DFT-r2SCAN run on AgAl(SO4)2 (C2/m, no. 12) finished: electrons per atom (filled shells, Ag 4d) = 10, band centre from the valence band top (filled shells, Ag 4d) = -0.80 eV, electrons per atom (filled shells, Al 3p) = 0.8, band centre from the valence band top (filled shells, Al 3p) = -8.14 eV, electrons per atom (filled shells, S 3p) = 1.2, band centre from the valence band top (filled shells, S 3p) = -7.53 eV
DFT-r2SCAN run on SrAg2GaSi (I4mm, no. 107) finished: nearest neighbours (Ga–Si) = 2.43 Å, nearest neighbours (Ag–Si) = 2.59 Å, nearest neighbours (Sr–Ga) = 3.39 Å
DFT-r2SCAN run on TiRhPtGa (I-4m2, no. 119) finished: interband ε2 (0.5 eV) = 44, interband ε2 (0.75 eV) = 35, interband ε2 (1 eV) = 29, interband ε2 (1.25 eV) = 25, interband ε2 (1.5 eV) = 21, interband ε2 (2 eV) = 24
DFT-r2SCAN run on FrTlF3 (Fm-3m, no. 225) finished: energy of formation = -2.42 eV per atom
r²SCAN+rVV10 run on K3InAs2 (Ibam, no. 72) finished: mean Bader charge (K) = 0.75 e, mean Bader charge (In) = 0.63 e, mean Bader charge (As) = -1.44 e
DFT-r2SCAN run on DyZn5Al3 (I4/mmm, no. 139) finished: interband ε2 (3 eV) = 19, interband ε2 (5 eV) = 5.2
r²SCAN+rVV10 run on Ag2HgSeCl2 (Cmc21) finished: quadrupole coupling size (Cl) = 5.72 MHz, highest NQR line (Cl) = 3.10 MHz
DFT-r2SCAN run on BaSr2Al5 (P63/mmc, no. 194) finished: quadrupole coupling size (Sr) = 8.61 MHz, highest NQR line (Sr) = 1.43 MHz
r²SCAN+U run on hexagonal indium manganite (P63cm, no. 185) finished: electrons per atom (filled shells, O 2p) = 5.0, band centre from the valence band top (filled shells, O 2p) = -3.22 eV
DFT-r2SCAN run on Ni2CuGa2 (P4/mbm, no. 127) finished: nearest neighbours (Ni–Ga) = 2.37 Å, nearest neighbours (Cu–Ga) = 2.57 Å
DFT-r2SCAN run on BaPt2Si (Pnma) finished: volume = 22.6 Å³ per atom
DFT-r2SCAN run on Ra5AmO6 (C2/m, no. 12) finished: energy of formation = -2.54 eV per atom